Calculated properties

CuSc5S8 [F-43m] by r2SCAN+SOC (remark: The undoped crystal's own electrons and holes change the coefficient by 10 μV/K or more up to 10¹⁸ per cm³ at 900 K, and the second set's often at heavier doping and lower temperature too. Those values hang on the gap, and on giving electrons and holes the same relaxation time. r2SCAN usually makes a gap too narrow. HSE06 gives these bands a gap of 2.09 eV) → intrinsic carrier concentration ni at T = 600 K 3e+15 per cm³, intrinsic carrier concentration ni at T = 900 K 3e+17 per cm³
Ag2S (silver sulphide) [#63] by r2SCAN+SOC → intrinsic carrier concentration ni at T = 900 K 1.5e+16 per cm³
Ca2P2Zn [#36] by r2SCAN+SOC → intrinsic carrier concentration ni at T = 600 K 1.4e+14 per cm³, intrinsic carrier concentration ni at T = 900 K 2.1e+16 per cm³
Cu2O2S2Sr2Zn [#139] by r2SCAN+SOC → intrinsic carrier concentration ni at T = 900 K 1.5e+16 per cm³
P3SiSn [#62] by HSE06+SOC → intrinsic carrier concentration ni at T = 300 K 1.9e+21 per cm³, intrinsic carrier concentration ni at T = 600 K 1.9e+21 per cm³, intrinsic carrier concentration ni at T = 900 K 1.9e+21 per cm³
BeCd3Se4 [#215] by r2SCAN+SOC → intrinsic carrier concentration ni at T = 900 K 2.7e+15 per cm³
Se4SnSr3 [#25] by HSE06+SOC → intrinsic carrier concentration ni at T = 600 K 1.8e+15 per cm³, intrinsic carrier concentration ni at T = 900 K 7.7e+16 per cm³
Ag2CuTaTe4 [#111] by r2SCAN+SOC → intrinsic carrier concentration ni at T = 600 K 7.8e+14 per cm³, intrinsic carrier concentration ni at T = 900 K 9.1e+16 per cm³
ordered Mg0.5Hg0.5Se [#31] by r2SCAN+SOC (remark: The undoped crystal's own electrons and holes change the coefficient by 10 μV/K or more up to 10¹⁸ per cm³ at 900 K, and the second set's often at heavier doping and lower temperature too. Those values hang on the gap, and on giving electrons and holes the same relaxation time. r2SCAN usually makes a gap too narrow. HSE06 gives these bands a gap of 1.31 eV) → intrinsic carrier concentration ni at T = 600 K 4.3e+15 per cm³, intrinsic carrier concentration ni at T = 900 K 1.4e+17 per cm³
S6ScSr2Ta [#14] by HSE06+SOC → intrinsic carrier concentration ni at T = 900 K 5.5e+15 per cm³
Cu2S3SeSnZn [#1] by HSE06+SOC → intrinsic carrier concentration ni at T = 600 K 3.1e+14 per cm³, intrinsic carrier concentration ni at T = 900 K 3e+16 per cm³
AgC2O2 [#14] by r2SCAN+SOC → intrinsic carrier concentration ni at T = 900 K 9.1e+15 per cm³
P3ScZn3 [#194] by HSE06+SOC → intrinsic carrier concentration ni at T = 600 K 8.3e+16 per cm³, intrinsic carrier concentration ni at T = 900 K 1.7e+18 per cm³
Ag2TiO3 (silver titanate) [#15] by r2SCAN+SOC (remark: The holes are so heavy that they may hop rather than move in bands, which the calculation assumes) → intrinsic carrier concentration ni at T = 900 K 2e+16 per cm³
AsCa3P [#14] by HSE06+SOC → intrinsic carrier concentration ni at T = 900 K 1.4e+16 per cm³
AgSTl [#62] by HSE06+SOC → intrinsic carrier concentration ni at T = 600 K 3.5e+15 per cm³, intrinsic carrier concentration ni at T = 900 K 1.5e+17 per cm³
Cd4SeS3 [R3m] by HSE06+SOC → intrinsic carrier concentration ni at T = 900 K 1.1e+15 per cm³
YAgSn2Se4 [P2/m] by r2SCAN+SOC (remark: The undoped crystal's own electrons and holes change the coefficient by 10 μV/K or more up to 10¹⁸ per cm³ at 600 K and up to 10¹⁹ at 900 K, and the second set's often at heavier doping and lower temperature too. Those values hang on the gap, and on giving electrons and holes the same relaxation time. r2SCAN usually makes a gap too narrow. HSE06 gives these bands a gap of 0.90 eV) → intrinsic carrier concentration ni at T = 300 K 6.3e+13 per cm³, intrinsic carrier concentration ni at T = 600 K 1.7e+17 per cm³, intrinsic carrier concentration ni at T = 900 K 3.3e+18 per cm³
GaSe2 [#2] by r2SCAN+SOC (remark: The undoped crystal's own electrons and holes change the coefficient by 10 μV/K or more up to 10¹⁸ per cm³ at 600 K and up to 10¹⁹ at 900 K, and the second set's often at heavier doping and lower temperature too. Those values, of which some even have their sign reversed, hang on the gap, and on giving electrons and holes the same relaxation time. r2SCAN usually makes a gap too narrow. HSE06 gives these bands a gap of 1.34 eV) → intrinsic carrier concentration ni at T = 600 K 8.4e+16 per cm³, intrinsic carrier concentration ni at T = 900 K 1.8e+18 per cm³
AlGaSrTe4 [#125] by r2SCAN+SOC (remark: The undoped crystal's own electrons and holes change the coefficient by 10 μV/K or more up to 10¹⁸ per cm³ at 900 K, and the second set's often at heavier doping and lower temperature too. Those values hang on the gap, and on giving electrons and holes the same relaxation time. r2SCAN usually makes a gap too narrow. HSE06 gives these bands a gap of 1.33 eV) → intrinsic carrier concentration ni at T = 600 K 1.6e+15 per cm³, intrinsic carrier concentration ni at T = 900 K 9e+16 per cm³
ordered In0.5Ga0.5N [#26] by r2SCAN+SOC (remark: The undoped crystal's own electrons and holes change the coefficient by 10 μV/K or more up to 10¹⁸ per cm³ at 900 K, and the second set's often at heavier doping and lower temperature too. Those values hang on the gap, and on giving electrons and holes the same relaxation time. r2SCAN usually makes a gap too narrow. HSE06 gives these bands a gap of 1.60 eV) → intrinsic carrier concentration ni at T = 600 K 4.9e+15 per cm³, intrinsic carrier concentration ni at T = 900 K 1.6e+17 per cm³
Be2Si2As3P [C2] by r2SCAN+SOC → intrinsic carrier concentration ni at T = 600 K 4.2e+14 per cm³, intrinsic carrier concentration ni at T = 900 K 4.5e+16 per cm³
AgBaLaSTe2 [#63] by HSE06+SOC → intrinsic carrier concentration ni at T = 900 K 8.3e+15 per cm³
PdSb2F12 (palladium(II) hexafluoroantimonate) [#2] by r2SCAN+SOC (remark: The undoped crystal's own electrons and holes change the coefficient by 10 μV/K or more up to 10¹⁹ per cm³ at 600 K and up to 10²⁰ at 900 K, and the second set's often at heavier doping and lower temperature too. Those values, of which some even have their sign reversed, hang on the gap, and on giving electrons and holes the same relaxation time. r2SCAN usually makes a gap too narrow. HSE06 gives these bands a gap of 2.87 eV; The holes are so heavy that they may hop rather than move in bands, which the calculation assumes) → intrinsic carrier concentration ni at T = 600 K 6.7e+17 per cm³, intrinsic carrier concentration ni at T = 900 K 1.4e+19 per cm³
KPd2O3 [R-3m] by HSE06+SOC → intrinsic carrier concentration ni at T = 900 K 2.2e+16 per cm³
Ni4Sb4Ti3 [#121] by HSE06+SOC → intrinsic carrier concentration ni at T = 600 K 7.3e+16 per cm³, intrinsic carrier concentration ni at T = 900 K 2.1e+18 per cm³
anti-CdI2-type tantalum hemicarbide by r2SCAN+SOC (remark: The undoped crystal's own electrons and holes change the coefficient by 10 μV/K or more up to 10²¹ per cm³ at 300 K, up to 10²¹ at 600 K and up to 10²¹ at 900 K, and the second set's often at heavier doping and lower temperature too. Those values, of which some even have their sign reversed, hang on the overlap, and on giving electrons and holes the same relaxation time. r2SCAN can close a real gap. HSE06 gives these bands no gap) → intrinsic carrier concentration ni at T = 300 K 9.6e+20 per cm³, intrinsic carrier concentration ni at T = 600 K 1e+21 per cm³, intrinsic carrier concentration ni at T = 900 K 1.1e+21 per cm³
Ga4HgP4Se [#160] by r2SCAN+SOC (remark: The undoped crystal's own electrons and holes change the coefficient by 10 μV/K or more up to 10¹⁸ per cm³ at 900 K, and the second set's often at heavier doping and lower temperature too. Those values hang on the gap, and on giving electrons and holes the same relaxation time. r2SCAN usually makes a gap too narrow. HSE06 gives these bands a gap of 1.53 eV) → intrinsic carrier concentration ni at T = 600 K 4.3e+14 per cm³, intrinsic carrier concentration ni at T = 900 K 4.3e+16 per cm³
Bi3O2S3 [#139] by HSE06+SOC → intrinsic carrier concentration ni at T = 300 K 3.3e+16 per cm³, intrinsic carrier concentration ni at T = 600 K 2.8e+18 per cm³, intrinsic carrier concentration ni at T = 900 K 1.5e+19 per cm³
DySe2Tl [#166] by HSE06 → intrinsic carrier concentration ni at T = 900 K 2e+15 per cm³
NbO2 (niobium dioxide) [#13] by r2SCAN+SOC (remark: The undoped crystal's own electrons and holes change the coefficient by 10 μV/K or more up to 10²¹ per cm³ at 300 K, up to 10²¹ at 600 K and up to 10²¹ at 900 K, and the second set's often at heavier doping and lower temperature too. Those values, of which some even have their sign reversed, hang on the overlap, and on giving electrons and holes the same relaxation time. r2SCAN can close a real gap) → intrinsic carrier concentration ni at T = 300 K 8.9e+20 per cm³, intrinsic carrier concentration ni at T = 600 K 1.1e+21 per cm³, intrinsic carrier concentration ni at T = 900 K 1.4e+21 per cm³
Li3PrSb2 [#164] by HSE06 → intrinsic carrier concentration ni at T = 300 K 2e+18 per cm³, intrinsic carrier concentration ni at T = 600 K 1.2e+19 per cm³, intrinsic carrier concentration ni at T = 900 K 3e+19 per cm³